a shorted capacitor of wurtzite GaN (0001) between Si-ended NiSi2(111) electrodes (8 cation planes thick, fluorite-type NiSi2 strained to fit the film, abrupt single-domain model, planes counted from the interface that the polarization points away from) was studied in r2SCAN+rVV10 (remark: not checked against measurements), where its average cation charge from Bader analysis in cation layer 1 equals 1.60 e, its average cation charge from Bader analysis in cation layer 2 equals 1.61 e, its average cation charge from Bader analysis in cation layer 3 equals 1.62 e, its average cation charge from Bader analysis in cation layer 4 equals 1.62 e, its average cation charge from Bader analysis in cation layer 5 equals 1.62 e and its average cation charge from Bader analysis in cation layer 6 equals 1.62 e.
a shorted capacitor of polar (Pca21) Hf0.5Zr0.5O2 (001) between Pt(110) electrodes (8 cation planes thick, ordered alloy, fcc Pt strained to fit the film, abrupt single-domain model, polarization counted from cubic fluorite, polarized from bottom to top, with one O vacancy in the outermost layer at the bottom interface, one per 79 Å², neutral cell, planes counted from the interface that the polarization points away from) was studied in r2SCAN+rVV10 (remark: not checked against measurements; the electrode is strained by up to 5.7%; an electrode reconstructed), where its average cation charge from Bader analysis in cation layer 1 equals 2.58 e, its average cation charge from Bader analysis in cation layer 2 equals 2.67 e, its average cation charge from Bader analysis in cation layer 3 equals 2.67 e, its average cation charge from Bader analysis in cation layer 4 equals 2.67 e, its average cation charge from Bader analysis in cation layer 5 equals 2.67 e and its average cation charge from Bader analysis in cation layer 6 equals 2.67 e.
ferroelectric orthorhombic (Pca2_1) Hf0.5Zr0.5O2(001) sandwiched between short-circuited Cu(001) electrodes (cation-ordered monodomain film of 8 cation layers, fcc Cu electrodes strained to the film lattice, sharp interfaces, P relative to cubic fluorite, layer index increasing along P) was studied in r2SCAN+rVV10 (remark: not checked against measurements), where its average cation charge from Bader analysis in cation layer 1 equals 2.58 e, its average cation charge from Bader analysis in cation layer 2 equals 2.68 e, its average cation charge from Bader analysis in cation layer 3 equals 2.68 e, its average cation charge from Bader analysis in cation layer 4 equals 2.68 e, its average cation charge from Bader analysis in cation layer 5 equals 2.68 e and its average cation charge from Bader analysis in cation layer 6 equals 2.68 e.
Within r2SCAN+rVV10, a shorted capacitor of polar (Pca21) Hf0.5Zr0.5O2 (001) between W(110) electrodes (8 cation planes thick, ordered alloy, bcc W strained to fit the film, abrupt single-domain model, polarization counted from cubic fluorite, with 1/2 O added for each outermost cation at its top interface, polarized toward the top interface, planes counted from the interface that the polarization points away from) (remark: not checked against measurements) is found to have an average cation charge from Bader analysis in cation layer 1 of 2.44 e, an average cation charge from Bader analysis in cation layer 2 of 2.67 e, an average cation charge from Bader analysis in cation layer 3 of 2.67 e, an average cation charge from Bader analysis in cation layer 4 of 2.67 e, an average cation charge from Bader analysis in cation layer 5 of 2.67 e and an average cation charge from Bader analysis in cation layer 6 of 2.67 e.
Within r2SCAN+rVV10, a shorted capacitor of tetragonal (P4mm) KNbO3 (001) between Ir(001) electrodes (17 cation planes thick, ending in NbO2, fcc Ir strained to fit the film, abrupt single-domain model, planes counted from the interface that the polarization points away from) (remark: not checked against measurements) is found to have an average cation charge from Bader analysis in cation layer 1 of 2.54 e, an average cation charge from Bader analysis in cation layer 2 of 0.83 e, an average cation charge from Bader analysis in cation layer 3 of 2.86 e, an average cation charge from Bader analysis in cation layer 4 of 0.83 e, an average cation charge from Bader analysis in cation layer 5 of 2.86 e and an average cation charge from Bader analysis in cation layer 6 of 0.83 e.
ferroelectric orthorhombic (Pca2_1) Hf0.5Zr0.5O2(001) sandwiched between RuAl(110) electrodes under short-circuit conditions (6 cation planes thick, ordered alloy, CsCl-type RuAl strained to fit the film, abrupt single-domain model, polarization counted from cubic fluorite, planes counted from the interface that the polarization points away from) was studied in r2SCAN+rVV10 (remark: not checked against measurements), where its average cation charge from Bader analysis in cation layer 1 equals 2.49 e, its average cation charge from Bader analysis in cation layer 2 equals 2.67 e, its average cation charge from Bader analysis in cation layer 3 equals 2.67 e, its average cation charge from Bader analysis in cation layer 4 equals 2.67 e, its average cation charge from Bader analysis in cation layer 5 equals 2.66 e and its average cation charge from Bader analysis in cation layer 6 equals 2.34 e.
a zero-bias junction of FE Hf0.5Zr0.5O2(001) (Pca2_1) with Ta-terminated TaN(111) on both sides (8 cation planes thick, ordered alloy, rock-salt TaN strained to fit the film, abrupt single-domain model, polarization counted from cubic fluorite, polarized from bottom to top, with one O moved from the film's outermost layer into the electrode at the bottom interface, one per 79 Å², neutral cell, planes counted from the interface that the polarization points away from) was studied in r2SCAN+rVV10 (remark: not checked against measurements; an electrode reconstructed; the defect is spread over several sites), where its average cation charge from Bader analysis in cation layer 1 equals 2.35 e, its average cation charge from Bader analysis in cation layer 2 equals 2.66 e, its average cation charge from Bader analysis in cation layer 3 equals 2.67 e, its average cation charge from Bader analysis in cation layer 4 equals 2.67 e, its average cation charge from Bader analysis in cation layer 5 equals 2.67 e and its average cation charge from Bader analysis in cation layer 6 equals 2.67 e.
Within r2SCAN+rVV10, a shorted capacitor of wurtzite AlN (0001) between Al(110) electrodes (8 cation planes thick, fcc Al strained to fit the film, abrupt single-domain model, planes counted from the interface that the polarization points away from) (remark: not checked against measurements) is found to have an average cation charge from Bader analysis in cation layer 1 of 2.39 e, an average cation charge from Bader analysis in cation layer 2 of 2.40 e, an average cation charge from Bader analysis in cation layer 3 of 2.40 e, an average cation charge from Bader analysis in cation layer 4 of 2.40 e, an average cation charge from Bader analysis in cation layer 5 of 2.40 e and an average cation charge from Bader analysis in cation layer 6 of 2.40 e.
Within r2SCAN+rVV10, a shorted capacitor of polar (Pca21) Hf0.5Zr0.5O2 (001) between Ti-ended TiN(111) electrodes (8 cation planes thick, ordered alloy, rock-salt TiN strained to fit the film, abrupt single-domain model, polarization counted from cubic fluorite, polarized from bottom to top, with one O vacancy between cation planes 3 and 4 from the bottom, on a site that is fourfold in the bulk, one per 79 Å², neutral cell, planes counted from the interface that the polarization points away from) (remark: not checked against measurements; the film became distorted at an interface) is found to have an average cation charge from Bader analysis in cation layer 1 of 2.19 e, an average cation charge from Bader analysis in cation layer 2 of 2.67 e, an average cation charge from Bader analysis in cation layer 3 of 2.55 e, an average cation charge from Bader analysis in cation layer 4 of 2.59 e, an average cation charge from Bader analysis in cation layer 5 of 2.67 e and an average cation charge from Bader analysis in cation layer 6 of 2.63 e.
Within r2SCAN+rVV10, ferroelectric orthorhombic (Pca2_1) Hf0.5Zr0.5O2(001) sandwiched between RhAl(110) electrodes under short-circuit conditions (8 cation planes thick, ordered alloy, CsCl-type RhAl strained to fit the film, abrupt single-domain model, polarization counted from cubic fluorite, polarized from bottom to top, with one O vacancy in the outermost layer at the bottom interface, one per 79 Å², neutral cell, planes counted from the interface that the polarization points away from) (remark: not checked against measurements) is found to have an average cation charge from Bader analysis in cation layer 1 of 2.49 e, an average cation charge from Bader analysis in cation layer 2 of 2.67 e, an average cation charge from Bader analysis in cation layer 3 of 2.67 e, an average cation charge from Bader analysis in cation layer 4 of 2.67 e, an average cation charge from Bader analysis in cation layer 5 of 2.67 e and an average cation charge from Bader analysis in cation layer 6 of 2.67 e.
a shorted capacitor of polar (Pca21) HfO2 (001) between Mo-ended MoN(0001) electrodes (8 cation planes thick, NiAs-type MoN strained to fit the film, abrupt single-domain model, polarization counted from cubic fluorite, planes counted from the interface that the polarization points away from) was studied in r2SCAN+rVV10 (remark: not checked against measurements; the electrode is strained by up to 5.7%), where its average cation charge from Bader analysis in cation layer 1 equals 2.40 e, its average cation charge from Bader analysis in cation layer 2 equals 2.65 e, its average cation charge from Bader analysis in cation layer 3 equals 2.65 e, its average cation charge from Bader analysis in cation layer 4 equals 2.65 e, its average cation charge from Bader analysis in cation layer 5 equals 2.65 e and its average cation charge from Bader analysis in cation layer 6 equals 2.66 e.
a zero-bias junction of w-Al0.67Sc0.33N(0001) with Si-terminated NiSi2(111) on both sides (8 cation planes thick, ordered alloy with zigzag chains of the rarer cation, fluorite-type NiSi2 strained to fit the film, abrupt single-domain model, polarized from bottom to top, with one N vacancy in the outermost layer at the bottom interface, one per 83 Å², neutral cell, planes counted from the interface that the polarization points away from) was studied in r2SCAN+rVV10 (remark: not checked against measurements), where its average cation charge from Bader analysis in cation layer 1 equals 2.06 e, its average cation charge from Bader analysis in cation layer 2 equals 2.23 e, its average cation charge from Bader analysis in cation layer 3 equals 2.23 e, its average cation charge from Bader analysis in cation layer 4 equals 2.23 e, its average cation charge from Bader analysis in cation layer 5 equals 2.23 e and its average cation charge from Bader analysis in cation layer 6 equals 2.23 e.